DFT (r2SCAN) predicts that Ga3AlAs3Sb (space group R3m) (+2.4% shear strain between [0001] and [1-100]) has a lowest optical phonon at the zone centre (negative if imaginary) of 44.17 cm⁻¹. DFT (r2SCAN) predicts that tetragonal LuO4Sb (space group No. 88) (remark: doubtful: two programs disagree under PBEsol) has a lowest optical phonon at the zone centre (negative if imaginary) of 67.22 cm⁻¹. DFT (r2SCAN) predicts that Ca2VN3 (space group C2/c) (on the lattice of Ca2NbN3) has a lowest optical phonon at the zone centre (negative if imaginary) of -286.7 cm⁻¹. MACE-MPA-0 (machine-learned potential) gives MnRuP4 (space group P2/m) a lowest optical phonon at the zone centre (negative if imaginary) of 146.6 cm⁻¹. DFT (PBEsol) gives monoclinic O4ScY (space group No. 8) (at p = 9 GPa) a lowest optical phonon at the zone centre (negative if imaginary) of 170.0 cm⁻¹. DFT (PBEsol) predicts that lithium niobate-type MgO3Ti (under uniaxial strain of +2% in the [11-20] direction, other dimensions fixed) has a lowest optical phonon at the zone centre (negative if imaginary) of 231.6 cm⁻¹, a mean electronic relative permittivity of 5.131 and a long-wavelength refractive index (mean over directions) of 2.265. Experiment gives unstrained MgO3Ti (geikielite (hexagonal), R-3) a refractive index of 2.19 (mean index). HSE06+D3(BJ) predicts that Cu2TiSnO6 (space group Pmm2) (remark: not the ground state) has a lowest optical phonon at the zone centre (negative if imaginary) of -79.12 cm⁻¹. PET-OMAD-S (machine-learned potential) predicts that orthorhombic BGaIn2Sb4 (space group No. 25) has a lowest optical phonon at the zone centre (negative if imaginary) of 39.31 cm⁻¹. DFT (PBEsol) predicts that orthorhombic GeO4Zr (space group No. 65) ((001)-plane biaxial strain: -3%) has a lowest optical phonon at the zone centre (negative if imaginary) of 67.89 cm⁻¹, a mean electronic relative permittivity of 4.924 and a long-wavelength refractive index (mean over directions) of 2.219. DFT (r2SCAN) gives monoclinic AsCa2O7V (space group No. 8) a lowest optical phonon at the zone centre (negative if imaginary) of 109.8 cm⁻¹, a mean electronic relative permittivity of 3.159 and a long-wavelength refractive index (mean over directions) of 1.778. r2SCAN+rVV10 predicts that trigonal HfMoSe3Te (space group No. 156) has a lowest optical phonon at the zone centre (negative if imaginary) of 19.82 cm⁻¹. DFT (r2SCAN) predicts that tetragonal Ga2Ru3Zn (space group No. 123) has a lowest optical phonon at the zone centre (negative if imaginary) of 112.7 cm⁻¹. DFT (r2SCAN) predicts that tetragonal As2GaIn2N (space group No. 119) has a lowest optical phonon at the zone centre (negative if imaginary) of 59.47 cm⁻¹. PET-OMat-S (machine-learned potential) predicts that trigonal Al5GaN5Sb (space group No. 156) has a lowest optical phonon at the zone centre (negative if imaginary) of 37.36 cm⁻¹. PET-OMat-S (machine-learned potential) gives hexagonal AsIrTi (space group No. 189) a lowest optical phonon at the zone centre (negative if imaginary) of 47.45 cm⁻¹. EAM (force field) gives Pd3AgCu2 (space group P-3m1) (+2.4% shear strain between [11-20] and [0001]) a lowest optical phonon at the zone centre (negative if imaginary) of 39.34 cm⁻¹. DFT (r2SCAN) gives tetragonal SeTe2Zn3 (space group No. 115) a lowest optical phonon at the zone centre (negative if imaginary) of 40.38 cm⁻¹, a mean lattice thermal conductivity at 300 K of 10.80 W/(m K), a lattice thermal conductivity across the c axis at 300 K of 11.72 W/(m K), a lattice thermal conductivity along the c axis at 300 K of 8.941 W/(m K) and a mean lattice thermal conductivity at 300 K with a single isotope of each element of 11.18 W/(m K). DFT (PBEsol) gives monoclinic N3Ti2Zr2 (space group No. 12) a lowest optical phonon at the zone centre (negative if imaginary) of 181.6 cm⁻¹, an electron-phonon coupling constant λ of 0.311 and an electrons' mean free path at 300 K of 7.974 nm. hybrid DFT (HSE06) predicts that tetragonal MgPt2ScY (space group No. 119) (+1.5% biaxial strain parallel to (001), zero out-of-plane strain) has a lowest optical phonon at the zone centre (negative if imaginary) of 46.17 cm⁻¹. DFT (r2SCAN) gives Zr2SeS (space group Imma) a lowest optical phonon at the zone centre (negative if imaginary) of 32.77 cm⁻¹. PET-OMat-S (machine-learned potential) predicts that rhombohedral Al2AsIn3N4 (space group No. 160) has a lowest optical phonon at the zone centre (negative if imaginary) of 44.55 cm⁻¹. optB88-vdW gives triclinic CsGeS2Te (space group No. 1) a lowest optical phonon at the zone centre (negative if imaginary) of 33.05 cm⁻¹. DFT (PBEsol) gives monoclinic BrCsF2Sn (space group No. 8) a lowest optical phonon at the zone centre (negative if imaginary) of 46.00 cm⁻¹. r2SCAN+D3(BJ) gives MgZnPb2Br8 (space group C2/m) (-3% uniaxial strain along [010]) a lowest optical phonon at the zone centre (negative if imaginary) of 29.01 cm⁻¹. DFT (PBEsol) predicts that tetragonal As5Ga6Sb (space group No. 115) has a lowest optical phonon at the zone centre (negative if imaginary) of 45.02 cm⁻¹, a mean lattice thermal conductivity at 300 K of 20.34 W/(m K), a lattice thermal conductivity across the c axis at 300 K of 22.73 W/(m K) and a mean lattice thermal conductivity at 300 K with a single isotope of each element of 20.68 W/(m K). hybrid DFT (HSE06) predicts that orthorhombic B4Ca2Co4NO (space group No. 65) (+2.4% uniaxial deformation along [100]) has a lowest optical phonon at the zone centre (negative if imaginary) of 165.3 cm⁻¹. DFT (PBEsol) gives Li3Au3H4F2 (space group Cm) a lowest optical phonon at the zone centre (negative if imaginary) of 54.25 cm⁻¹. DFT (PBEsol) gives cubic CuPPd (space group No. 216) a lowest optical phonon at the zone centre (negative if imaginary) of 155.2 cm⁻¹, an electron-phonon coupling constant λ of 0.670 and an electrons' mean free path at 300 K of 4.403 nm. DFT (PBEsol) gives monoclinic BaO3P (space group No. 12) (remark: doubtful: it relaxed to a cell whose proportions differ from the given one's by over 8%) a lowest optical phonon at the zone centre (negative if imaginary) of -413.6 cm⁻¹. MACE-MPA-0 (machine-learned potential) gives Ca2MgN2 (space group C2/m) (on the lattice of Ca2MnN2) a lowest optical phonon at the zone centre (negative if imaginary) of 144.1 cm⁻¹. MACE-MPA-0 (machine-learned potential) gives tetragonal CdK2O2 (space group No. 139) a lowest optical phonon at the zone centre (negative if imaginary) of 81.84 cm⁻¹. DFT (PBEsol) predicts that elpasolite-type AlF6NaRb2 has a lowest optical phonon at the zone centre (negative if imaginary) of 94.94 cm⁻¹, a mean lattice thermal conductivity at 300 K of 2.166 W/(m K) and a mean lattice thermal conductivity at 300 K with a single isotope of each element of 2.171 W/(m K).